Computed values

r2SCAN meta-GGA run on hexagonal ScNbC2 in P63/mmc finished: ΔEf = -0.70 eV atom⁻¹